DFT results

1. a 5-atom Zn cluster on hydroxylated α-Al2O3(0001), with 15.3 bridging OH per nm², lowest flat-lying form: r2SCAN+rVV10 (remark: the flat form isn't level) shortest Zn-Zn distance within the cluster 2.59 Å, shortest distance to a surface O atom 2.21 Å, net Bader charge on the cluster 0.09 e, net Hirshfeld spin moment on the cluster 0.0 μB, adhesion energy against the free cluster frozen in this shape (positive if bound) 1.31 eV
2. Zn_2 on unpassivated Ge(100) p(2×2) (buckled-dimer reconstruction), lowest flat-lying form: r2SCAN+rVV10 (remark: may include a change of the surface itself) shortest Zn-Zn distance within the cluster 2.39 Å, shortest distance to a surface Ge atom 2.42 Å, net Bader charge on the cluster 0.50 e, net Hirshfeld spin moment on the cluster 0.0 μB, adhesion energy against the free cluster frozen in this shape (positive if bound) 2.90 eV